Computed values

tetragonal ordered ZrGe₀.₅Si₀.₅O₄ (space group No. 115); AM05; volume per atom: 25 A^3/atom